With DFT-r2SCAN, we obtain for a (110) slab of protactinium nitride (PaN) (Fm-3m) (terminated by half a layer of PaN, with PaN beneath) a displacement of surface protactinium atoms away from the middle of the slab of -0.26 angstrom and a displacement of surface nitrogen atoms away from the middle of the slab of -0.31 angstrom. Calculations on the Zr<sub>3</sub>AlC<sub>2</sub> MAX phase(10-10) surface (P6<sub>3</sub>/mmc) (terminated by half a layer of ZrAl, with ZrC beneath) with DFT-r2SCAN yield a γ<sub>surf</sub> of 2.4 J/m2.